Simulation summary

## bare Ir(111) surface, surface Ir atom (bonded to H and 9 Ir, and to Si of the adsorbate; 0.2 Å above the adsorbate-free surface's top heavy atom) beside the adsorbed product of the step SiH2Cl* → SiH2* + Cl* (earlier: SiH2Cl2 dissociates at its bond to Cl), 0.98 nm⁻² coverage
r2SCAN ΔSCF on r2SCAN+rVV10 geometries results
remark: its lab check passed, but had no case like this; one H had left the Si atom beforehand, which the equation doesn't show; the product may have lower forms
core-level Ir 4f7/2 binding energy (from the Fermi level, calibrated to one measured line): 60.76 eV
core-level Ir 4f7/2 binding-energy shift (relative to the substrate's own line): -0.05 eV
initial-state part of the Ir 4f7/2 shift (relative to the substrate's own line): -0.31 eV
final-state (screening) part of the Ir 4f7/2 shift (relative to the substrate's own line): 0.26 eV